Calculated properties

## α-Al₂O₃ in R-3c, rhombohedral, Ga_Al–C_Al pair, charge 0, spin 1/2, about C1 symmetry, nucleus: O with 4 Al at 1.84 to 1.97 Å, 2.56 Å from the atom with the most spin
r²SCAN on HSE06 geometries results
remark: this charge is never the stable one
C_Q(¹⁷O): 2.45 MHz
Voronoi spin population of the atom: 0.019 electrons

## m-HfO₂, V_O–Ca_Hf pair, charge -1, spin 1/2, on the O site with 3 Hf at a mean 2.08 Å, about C1 symmetry, nucleus: O with 3 Hf at 2.06 to 2.11 Å, 2.11 Å from the atom with the most spin
DD-PBE0 on HSE06 geometries results
remark: the sign means little, as η is near 1
C_Q(¹⁷O): -1.24 MHz